Computed values

With DD-PBE0 on HSE06 geometries, we obtain for the (Mg_{Ga}–Al_{Ga}) defect complex in wurtzite GaN (charge 0, spin 1/2, about C1 symmetry, nucleus: Mg with 4 N at 2.04 to 2.05 Å, part of the defect, 2.05 Å from the atom with the most spin) (remark: may not be the lowest state of this charge; not fully relaxed; the cell is far too small for this state) a CQ(²⁵Mg) of -1.14 MHz and a Voronoi spin population of the atom of 0.001 electrons.
Calculations on the reaction Ni(CO)4 → Ni(CO)3* + CO (neutral ligand's displacement) on beta-Si3N4 (0001) surface, 6.0 NH2/nm² + 6.0 NH/nm² (1.50 nm² surface cell) with r²SCAN+rVV10 (remark: not checked against measurements) yield a reactant adsorption energy (negative if bound) of -0.42 eV, an energy of the separated products relative to the separated reactants of 0.45 eV, a reaction energy from separated reactants to separated products, best site found of 0.26 eV, an energy change from separated reactants to products still adsorbed on the surface of 0.36 eV and an E_des (product) of 0.09 eV.
Calculations on one impact of a neutral 25 eV Xe atom on initially clean Si(100)-p(2×2) buckled-dimer surface with F at a coverage of 13.5 × 10¹⁴ cm⁻² (normal impact, in-plane distance from the aim point 0.72 Å for F (height 1.0 Å) and 1.81 Å for Si (depth 0.2 Å), sample at 0 K, depths referenced to the topmost host atom, negative outward) with r²SCAN molecular dynamics (remark: one trajectory, not a mean) yield a projectile depth after 1.3 fs of -4.50 Å, a projectile depth after 11.6 fs of -3.87 Å, a projectile depth after 22.4 fs of -3.22 Å, a projectile depth after 33.6 fs of -2.58 Å, a projectile depth after 38.6 fs of -2.33 Å and a projectile depth after 47.7 fs of -1.92 Å.
Calculations on the (P_{Si}–Al_{Si}) defect complex in sinoite (Si2N2O) (charge 0, C1 symmetry, atom: the defect's P, with 1 O and 3 N as neighbours) with DFT-r2SCAN yield a maximum eigenvalue of the atom's 3×3 on-site Hessian block (all other atoms frozen) of 63.6 eV/Å², a self-force constant along the middle principal axis with the rest of the lattice frozen of 48.0 eV/Å² and a minimum principal value of the onsite force-constant tensor Φii (all other atoms clamped) of 46.9 eV/Å².
Calculations on an O atom (in CO; bonded to C) of the adsorbed product of the step CCTBA → CO* + C11H10Co2O5* (CCTBA dissociates at its Co-C bond) on pristine TiN (100) facet (coverage = 0.86/nm2) with r²SCAN ΔSCF on r²SCAN+rVV10 geometries (remark: its lab check passed, but had no case like this; the product may have lower forms) yield an O 1s BE (vs. EF, one-point calibration to experiment) of 533.26 eV.
With DFT-HSE06, we obtain for diffusion of the In_{C}-V_{C} complex in diamond (C) (path: the lowest for long-range travel, charge -2) (remark: depends on the cell's size) a diffusion barrier of 10.46 eV.
Calculations on the ligand transfer F* + Zn(CH3)2 → CH3* + ZnF(CH3), which hands CH3 to a top Al atom (originally bonded to 2 O and 2 F) on non-crystalline Al2O3 with 7.2 F atoms per square nanometre (1.11 nm² surface cell) with RPBE//r²SCAN+rVV10 (remark: r2SCAN+rVV10 missed its lab check on barriers; one patch of a glass that a learned potential made; the surface is metastable, as it has a lower form) yield an activation barrier relative to the adsorbed state of 0.48 eV, an ETS − E_separated reactants of 0.71 eV and a reverse barrier from the adsorbed products of 0.77 eV.
With DFT-PBEsol, we obtain for the (H_{i}–Mo_{W}) defect complex in 2H-WS2 in P63/mmc (2H polytype, at the measured lattice, charge +1, Cs symmetry, local vibrational mode: the 3rd highest of 5) a harmonic vibrational frequency of 628 cm⁻¹.
Calculations on the band of the rock of CH3 bonded to Hf (the lower in wavenumber of 2 such; one mode per cell) at the reacting site after the step O-H* + HfCp2Me2 → O-Hf(C5H5)2Me* + CH4 on hydroxylated α-cristobalite SiO2(101) (single silanols, 4.9 OH/nm²) (cell area 1.6 nm²) with rev-vdW-DF2 (remark: such values missed their lab check in r2SCAN+rVV10; the product may have lower forms; less sure, as it couples to atoms that were held) yield a harmonic frequency of 577 cm⁻¹.
With DFT-r2SCAN, we obtain for ordered Pb-for-Ru substitution (1 per 16 Ru sites) in Ru in P63/mmc (Ru15Pb (P-6m2), uncharged cell, stretched in the [0001] direction with all other strains free to relax) (remark: run without spin, though a magnetic state lies lower at the highest stress) a true stress at 1% tensile strain of 4.42 GPa, a true stress at 2.5% tensile strain of 10.6 GPa, a true stress at 5% tensile strain of 19.2 GPa, a true stress at 7.5% tensile strain of 25.6 GPa, a true stress at 8.8% tensile strain of 27.4 GPa and a true stress at 10% tensile strain of 28.0 GPa.
Calculations on MgZnO2, Pmc2₁ phase, with 6.25% of Mg replaced by Ga (1.3 × 10^21 cm^-3) (long-range-ordered alloy, regularly spaced neutral dopants, constrained to the pristine r2SCAN cell, no SO coupling) with HSE06 on r²SCAN geometries (remark: not checked against measurements) yield an EF − E_CBM of 1.123 eV.
Calculations on C on N's site with added H near the interface of Al2O3 on GaN(0001) (1.5 Å into the GaN from its (0001) gallium-face interface with Al2O3 (interface 1)) with HISS (remark: one site in one model; its depth differs with its charge; not checked against measurements) yield an Eb(H) at constant q = +1 (vs. free H atom, Eb > 0 means bound) of 3.81 eV, an Eb(H) at constant q = 0 (vs. free H atom, Eb > 0 means bound) of 3.91 eV, an energy cost of removing the bound H as a free atom with EF at mid-gap of GaN of 2.98 eV and an energy gain on capture of a neutral H atom from vacuum (Fermi level at the GaN conduction-band minimum, positive if exothermic) of 0.95 eV.
Calculations on NiAl(110)/SiO2(0001) coincidence interface (α-quartz, O-terminated), Mg on Ni site (Γ = 1/1.74 atoms/nm², 15:8 interface supercell, twisted by 30°, SiO2 lattice strained 2.9% and 0.8%) with RPBE (remark: the same calculation in r2SCAN missed its lab check; an idealized interface, with no sites tried inside the SiO2; the partner has distorted; the conductor would break within itself first; the fracture surfaces are metastable; the bare oxygen-rich face may have a lower form) yield a Rice-Wang ΔW_sep per solute, solute retained on the cleaved NiAl surface (< 0 embrittling) of 0.09 eV.
With harmonic transition-state theory on RPBE//rev-vdW-DF2, we obtain for the reaction Mo((CH3)3CN)2Cl2* → Mo((CH3)3CN)2Cl* + Cl* on Mo(110) precovered with 2.3 (CH3)3CN per nm² (surface cell area 1.75 nm²) (remark: it may split as it lands; the saddle has no imaginary mode on a rigid slab; may be too fast, as any rise to the separated fragments isn't counted; the reactant is unbound in this method, so this means little) a log10(kf/s⁻¹) at 200 °C of 13.0, a log10(kf/s⁻¹) at 300 °C of 13.1 and a log10(kf/s⁻¹) at 400 °C of 13.1.
With PBE0-D3(BJ) on r²SCAN+rVV10 geometries, we obtain for the reaction Te-O + H2O → Te-OH + H-O of one molecule with one Te-O bond in amorphous-phase TeO2 (single typical site: bond length 2.02 Å, Te under attack with 4 O neighbors, departing O with 2 Te neighbors and a bond angle of 119°) (remark: a learned potential made the glass; the attacked bond doesn't fully break) a calculated supercell bandgap at the Γ point in the transition state of 4.72 eV and a calculated cell bandgap at the Γ point after the reaction of 4.73 eV.
With ωB97X-D3(BJ), we obtain for the initial complex formed between SiCl(OH)3 and H2O in the gas phase before protolytic cleavage to Si(OH)4 and HCl (2S+1 = 1) an entropy change from the isolated reactants at 298 K and 1 bar of -129.4 J/(mol K) and a Hirshfeld partial charge summed over the first reactant's atoms of -0.06 e.
With DFT-r2SCAN, we obtain for Hf diffusion along the Σ5(310)[001] STGB in fcc Rh (remark: this method missed its lab check) a segregation energy, E_seg, with respect to the most stable bulk site in Rh (negative for attraction) of -0.65 eV.
With rev-vdW-DF2, we obtain for Ni(iPr-amd)2 adsorbed on Al/Ni-terminated NiAl(110) precovered with 3.0 C2H5 per nm² (1.64 nm² cell, iPr-amd: N,N'-diisopropylacetamidinate) a q_ads (Bader) of -0.86 e, a ΔΦ (after minus before adsorption) of -0.82 eV and a highest harmonic vibrational frequency of the adsorbate of 3069 cm⁻¹.
With DFT-r2SCAN, we obtain for an O atom (bonded to 1 In and 2 Ga; 2.83 Å from the defect) at an O vacancy holding one H (charge -1; as H on metal; the missing O was bonded to 2 In and 2 Ga; nearest metals In at 1.8 Å, Ga at 2.0 Å, In at 2.1 Å, Ga at 2.5 Å and Ga at 3.7 Å) in amorphous In-Ga oxide (In:Ga = 1:2) (remark: such values missed their lab check; a learned potential made the glass; metals trap two of the electrons, and in HSE06 such forms are almost never as stable as charge +1) a NQCC C_Q for ¹⁷O of 4.89 MHz and an asymmetry parameter η of the electric field gradient tensor of 0.55.
With PBEsol on HSE06 geometries, we obtain for interstitial H (charge +1; 1.9 Å into the amorphous Al2O3 from the interface; nearest its centre are H at 0.0 Å, O at 1.0 Å and O at 2.3 Å) in a stack of a-HfO2-coated a-Al2O3 (remark: atoms' shifts narrowly missed their lab check; one small model of the interface) an initial-state O 1s XPS shift produced by the defect at a single atomic site 3.1 Å from its center of 0.51 eV, an initial-state O 1s XPS shift produced by the defect at a single atomic site 3.2 Å from its center of 0.44 eV and an initial-state O 1s BE shift due to the defect for the atom with the lower of 2 distinct values 3.3 Å from its center of 0.22 eV.
Calculations on a vacancy on a Mo site near the interface of amorphous HfO2 on monolayer MoS2 (in monolayer MoS2, 3.0 Å from interface 1, coordinated by 6 S) with TASK (remark: one site in one model; one charge is only metastable; the carrier is trapped on other atoms nearby; not converged with the cell's size; the same calculation in HSE06 missed its lab check) yield an Et − EV (-2/-3, ML MoS2) of 2.15 eV.
With optB86b-vdW on r²SCAN geometries, we obtain for the point defect Ca_{Si} in Mo3Si in Pm-3n (chemical potentials bounded by the elemental phases or spontaneous vacancy formation, competing compounds not considered) (remark: not checked against measurements) a defect formation energy of dissolved Ca, Mo-rich chemical potentials, bulk Ca reference of 3.57 eV and a defect formation energy of dissolved Ca, Si-rich chemical potentials, bulk Ca reference of 4.79 eV.
With PBEsol (partly with r²SCAN force constants) + T-matrix, we obtain for P on O's site in monoclinic HfO2 in P21/c (threefold O site, charge -1, P relaxed off the site) (remark: not checked against measurements; the defect's scattering is probably a little low; a charged defect's resonance can depend on the cell's size; the host's anharmonic force constants fit less well than usual) a lowest phonon scattering resonance frequency (sharp or broad) from phase-shift analysis of 5.1 THz.
With ωB97M-V//ωB97X-D3(BJ), we obtain for the gas-phase abstraction Al(CH3)3 + F → Al(CH2)(CH3)2 + HF a ΔrH(298 K) of -150.0 kJ mol⁻¹, a Gibbs free energy of reaction at 100 °C and 1 bar of -159.1 kJ mol⁻¹, a Gibbs free energy of reaction at 200 °C and 1 bar of -162.1 kJ mol⁻¹, a Gibbs free energy of reaction at 300 °C and 1 bar of -165.2 kJ mol⁻¹ and a Gibbs free energy of reaction at 400 °C and 1 bar of -168.4 kJ mol⁻¹.